monoclinic PbHg2SeTe2 (Cm) by LAK => calculated E_g 0.78 eV
YB2, (11-20) film, about 12 Å thick, with Hf for the outermost Y by r²SCAN => calculated E_g 0.00 eV
monoclinic ordered In0.5Al0.5As0.25P0.5Sb0.25 (Pm) by GW (G0W0 from PBE) => calculated E_g 1.02 eV
orthorhombic SrCaGe (Pnma) by revTPSS => calculated E_g 0.43 eV
CrSn2, (0001)-oriented film, thickness: approx. 10 Å by PBEsol => calculated E_g 0.00 eV
(11-20) rhombohedral ordered Sc0.5Ga0.5N surface (R-3m), thickness t = 7.8 Å by LDA => calculated E_g 0.76 eV
wurtzite CdSe (P63mc), (10-10) surface, 14.9 Å film by HSE06@PBE => calculated E_g 1.81 eV [experimental value: bulk CdSe (P63mc): band gap = 1.74 eV (300 K)]
PbS, (110)-oriented film, ≈8 Å thick, Pb → Zn substitution at the outermost Pb sites by HSE06 => calculated E_g 1.28 eV